Compound & Space group & System & Method & Remark & Result & measured \\
\hline
Pd3Th3Sb4 & I-43d, no. 220 & (321)-oriented surface & DFT-r2SCAN & may be polar & γ_surf 1.3 J m⁻² & - \\
BaSiAs2 & I-42d, no. 122 & (110)-oriented surface & the study of adsorption in HSE06 (starting from r2SCAN's structures) & - & hybrid-DFT (HSE06) adsorption energy for *O -1.02 eV; hybrid-DFT (HSE06) adsorption energy for *S -0.99 eV; E_ads(O) − E_ads(S) (HSE06) -0.03 eV & - \\
Cs5AgI4 & P4/m & - & r2SCAN+rVV10 & - & D_calc 4.61 g cm⁻³; energy relative to competing phases 36 meV/atom; E_coh 2.68 eV atom⁻¹ & - \\
Mn3(PO4)2 & P21/c & - & r2SCAN+U & - & ΔHf -2.4 eV atom⁻¹ & Mn3(PO4)2 (phase not stated): formation enthalpy = -3066 kJ/mol (298 K) \\